Computed values

## monoclinic Mo2ReS4Se2 (Cm, no. 8), under biaxial strain of +0.75% in the (001) plane
r2SCAN+D3(BJ) results
energy relative to the unstrained cell: 0.262 meV/atom
mean in-plane stress, positive in tension: 0.499 GPa

## monoclinic Co5Fe2 (C2/m, no. 12)
PBEsol results
density: 9.068 g/cm³
mean distance to the nearest neighbour: 2.448 Å
lattice constant a: 7.821 Å
lattice constant b: 3.477 Å
lattice constant c: 5.527 Å
β of the conventional cell: 98.05 °

## orthorhombic Ti2Ag (Cmcm, no. 63)
v2-sregTM results
net moment: 0.30 μB per atom

## hexagonal Mn3Ir (P6_3/mmc, no. 194)
PBEsol results
density: 13.14 g/cm³
mean distance to the nearest neighbour: 2.434 Å
lattice constant a: 5.107 Å
lattice constant c: 3.996 Å
mean distance from the Ir site to its 12 nearest neighbours: 2.546 Å
measured: Mn3Ir (L12 (AuCu3 type), Pm-3m): density = 11070 kg/m³

## monoclinic Fe3Ir8 (C2/m, no. 12), shear strain of +3.38% between the [001] and [010] directions
HSE06 results
net moment: 0.96 μB per atom

## cubic Ba2TlNbO6 (Fm-3m, no. 225)
MACE-MPA-0 (machine-learned potential) results
elastic Debye temperature: 362.6 K

## C6Cl6 (P21/c), +1% biaxial strain in the (100) plane
TASK results
remark: doubtful
mean electron mass: 5.19 electron masses

## monoclinic In8Pb3 (C2/m, no. 12)
r2SCAN results
density: 8.366 g/cm³
mean distance to the nearest neighbour: 3.307 Å
mean distance from the Pb site to its 12 nearest neighbours: 3.403 Å